DFT results

Task: estimate the r2SCAN+rVV10 result for the reaction La* + dmpe(g) → La(dmpe)* (dmpe = 1,2-bis(dimethylphosphino)ethane) at a top La atom (originally bonded to 8 Cl) on LaCl3 (10-10) (1.96 nm² supercell) (remark: not checked against measurements).
Answer: reaction energy of the ligand's uptake -2.14 eV